Computed values

[r2SCAN] amorphous InGaZnO4 cooled from the melt at 270 K/ps, In atom (bonded to 6 O; to 5 O without the defect; 3.28 Å from the defect) at interstitial H (charge -1; as a hydroxyl; nearest metals Zn at 2.6 Å, Zn at 2.7 Å, Zn at 2.8 Å, In at 2.9 Å and In at 3.3 Å) (remark: such values missed their lab check, which had only other elements; a learned potential made the glass; metals trap two of the electrons, and in HSE06 such forms are almost never as stable as charge +1; includes a lasting rearrangement of the glass): QCC C_Q for In-115 = 165 MHz, η_Q = 0.84